First-principles data

Q: What does CCSD(T)//ωB97X-D3(BJ) give for the Br-loss channel forming SiCl2⁻ in DEA to gaseous SiCl2Br (remark: not checked against measurements)?
A: The Eth (thermochemical, 0 K) is 0.90 eV.

Task: estimate the HISS result for oxygen interstitial near the heterointerface of an amorphous Al2O3 film on amorphous InGaZnO4 (5.3 Å into the amorphous InGaZnO4 from interface 2, bonded to 1 Ga + 1 O + 1 Zn at charge +2, bonded to 1 Ga + 2 In at charge -2, Fermi level at the VBM of amorphous InGaZnO4, against O2 molecules) (remark: one site in one model; the defect moves or rebonds away from this site; its depth differs with its charge; not checked against measurements).
Answer: ΔEf, charge state +2 -2.32 eV

Q: What does RPBE give for H2S adsorbed on bare NiSi(010), in the setting Pnma, whose b is the shortest axis (coverage 0.89 per nm², reacted: split into SH (on Si) and H (on Si), 1 S-H bond opened) (remark: not checked against measurements; the thin slab distorts; the surface is metastable, as it has a lower form; other products may be lower)?
A: The reaction energy for chemisorption from the gas, with reaction at the surface (negative = exothermic) is -1.36 eV.

Q: What does PBEsol give for the Σ5 (310)[001] symmetric tilt grain boundary in rutile SnO2 (remark: from thin grains and few k-points, so it can be tenths of an eV off)?
A: The highest occupied level relative to the bulk VBM is -0.01 eV and the E_LUL − E_CBM,bulk is -0.04 eV.

Task: estimate the rev-vdW-DF2 result for the dissociation of adsorbed CH3CH into adsorbed CH3C and H on Pt(111) (remark: this method missed its lab check).
Answer: activation energy from the adsorbed reactant 0.17 eV

Q: What does r2SCAN give for non-crystalline Ta39Al14N47 (spin polarization not included) (remark: not checked against measurements; a learned potential made the glass)?
A: The ρm is 11.05 g/cm³ and the density of states at the Fermi level is 0.23 states/(eV atom).

Q: What does HSE06 give for an In substitutional on Si (In_Si) in Si2ON2 (space group Cmc2_1) (remark: a lower state may be missing; not checked against measurements)?
A: The zero-phonon line (ZPL) for electron capture at q = 0 is 5.78 eV, the Franck–Condon relaxation energy on electron trapping by the 0 charge state is 1.13 eV, the average phonon energy for electron capture in charge state 0 is 89 meV, the lower-bound estimate of the Huang–Rhys parameter S for electron trapping in charge state 0 is 12.7, the classical barrier for nonradiative electron capture in the 0 charge state is 4.79 eV and the PL band maximum ħω_max for radiative capture of a CBM electron in charge state 0 is 4.65 eV.

Q: What does r2SCAN with semicore states give for an O atom (bonded to 2 In and 2 Ga at 1.83 to 2.24 Å) in amorphous ternary oxide containing indium and gallium in a mole ratio of 1 to 2 (defect-free quenched configuration #2) (remark: such values missed their lab check; a learned potential made the glass)?
A: The oxygen-17 quadrupolar coupling C_Q is -2.54 MHz.

Q: What does HSE06 give for substitutional Zn neighboring the F interstitial (Zn_Si–F_i) in Si (charge 0, spin 1/2, about Cs symmetry, nucleus: Si with 4 Si at 2.35 to 2.36 Å, 3.68 Å from the atom with the most spin)?
A: The site spin magnetisation (Voronoi-cell integration) is 0.045 electrons, the s-orbital spin population in the atom's PAW sphere is 0.003 electrons, the l = 1 component of the spin population in the atom's PAW sphere is 0.018 electrons and the d contribution to the site's PAW-sphere spin magnetisation is 0.001 electrons.

Q: What does B2GP-PLYP-D3(BJ)//ωB97X-D3(BJ) give for the gas-phase ion-pair formation e⁻ + WF4Cl → WF3Cl⁺ + F⁻ + e⁻ (remark: not checked against measurements)?
A: The Eth (thermochemical, 0 K) is 9.98 eV.

Task: estimate the HSE06 result for interstitial P in 4H-SiC (space group P63mc) (in the lowest form on its migration path) (remark: a rival form or path lies close; not checked against measurements).
Answer: V_rel (q = -1, EF = VBM) 22.7 Å3 and relaxation volume in charge state -1 with the Fermi level at the conduction band minimum 22.4 Å3

Task: estimate the ωB97X-D3(BJ) result for the gas-phase ligand exchange Ir(EtCp)(chd) + AlCl3 → Ir(chd)Cl + Al(EtCp)Cl2 (chd: 1,3-cyclohexadiene).
Answer: S(TS) − ΣS(isolated starting reactants) at 298 K and 1 bar for step 1 of 2 on the singlet path -189.6 J/(mol K) and ZPE correction to the TS enthalpy relative to the isolated reactants (singlet surface, step 1 of 2) 1.0 kJ/mol